At the r2SCAN+rVV10 level, monoclinic LiP₂SbSe₆ (space group #14) shows a calculated density of 4.52 g/cc, an energy relative to competing phases of 27 meV atom⁻¹ and an E_coh per atom of 3.15 eV/atom.
At the DFT (r2SCAN) level, defect chalcopyrite CdAl2Se4 (space group I-4) shows a calculated density of 4.39 g/cc, an energy relative to competing phases of -38 meV atom⁻¹ and an E_coh per atom of 3.60 eV/atom. When CdAl2Se4 (I-4) is measured, the density is 4.5 g/cm³ (defect chalcopyrite, 298 K).
According to DFT (r2SCAN), trigonal CoLiSSe (space group #156) has a calculated density of 4.76 g/cc, an energy relative to competing phases of 32 meV atom⁻¹ and an E_coh per atom of 3.75 eV/atom.
According to DFT (PBEsol), tetragonal Be₂Ir (space group #139) has a calculated density of 11.70 g/cc and a Fermi-level density of states of 0.20 per eV per atom.
According to r2SCAN+rVV10, monoclinic Ag₂BiCl₆Na (space group #12) has a calculated density of 4.37 g/cc, an energy relative to competing phases of 17 meV atom⁻¹ and an E_coh per atom of 2.94 eV/atom.
At the DFT (r2SCAN) level, tetragonal B₃LaMgSi (space group #123) shows a calculated density of 4.18 g/cc, an energy relative to competing phases of 23 meV atom⁻¹, an E_coh per atom of 5.38 eV/atom and a Fermi-level density of states of 0.19 per eV per atom.
According to r2SCAN+rVV10, Ge2ICl3 (space group Cm) has a calculated density of 3.21 g/cc and an E_coh per atom of 3.01 eV/atom.
According to r2SCAN+rVV10, rhombohedral Ga₄Ge₂NiY (space group #166) has a calculated density of 6.49 g/cc, an energy relative to competing phases of 11 meV atom⁻¹, an E_coh per atom of 4.12 eV/atom and a Fermi-level density of states of 0.15 per eV per atom.
According to r2SCAN+rVV10, cubic GeHfPd (space group #216) has a calculated density of 10.56 g/cc, an energy relative to competing phases of 106 meV atom⁻¹ and an E_coh per atom of 5.84 eV/atom.
At the DFT (r2SCAN) level, trigonal I₂O₂₁Zn₁₄ (space group #162) shows a calculated density of 6.01 g/cc, an E_coh per atom of 3.41 eV/atom and a Fermi-level density of states of 0.02 per eV per atom.
According to DFT (r2SCAN), SrCuTaS4 (space group I222) has a calculated density of 4.59 g/cc and an E_coh per atom of 4.99 eV/atom.
At the DFT (r2SCAN) level, tetragonal NTaW₃ (space group #129) shows a calculated density of 17.94 g/cc, an energy relative to competing phases of 55 meV atom⁻¹, an E_coh per atom of 7.82 eV/atom and a Fermi-level density of states of 0.20 per eV per atom.